When an O atom (neighbours Ga at 1.85 Å (which has 4 O), Zn at 1.91 Å (3 O), Ga at 1.92 Å (3 O); 3.11 Å from the defect) at an O vacancy with two H 3.0 Å away (charge +1; as H2; the missing O was bonded to 1 Ga and 2 Zn; the metals nearest to the vacant site are Ga at 1.8 Å, Zn at 2.6 Å, Zn at 2.8 Å, In at 3.1 Å and Ga at 3.7 Å) in underdense amorphous InGaZnO4 of density 4.75 g/cm³ is calculated with HSE06 on r2SCAN geometries (remark: not checked against measurements; a learned potential made the glass; the structure isn't a minimum in HSE06; this form is never the stable one in HSE06), the isotropic ¹⁷O hyperfine coupling is -100 MHz, the principal ¹⁷O hyperfine value (smallest in size) is -86.0 MHz, the principal ¹⁷O hyperfine value (middle in size) is -87.0 MHz and the principal ¹⁷O hyperfine value (largest in size) is -126 MHz.